Calculated properties

Hf3Zr2SSe9 (No. 156); PET-OMat-S+D3(BJ) (machine-learned potential); volume per atom: 24.0 Å3/atom
CaIrIn (Pnma); DFT (r2SCAN); volume per atom: 21.8 Å3/atom
Mg4Sn3GeAs8 (No. 1); PET-OMat-S (machine-learned potential); volume per atom: 27.9 Å3/atom
Mg4Li3Ge (No. 166); rMS-RPBEl; volume per atom: 19.8 Å3/atom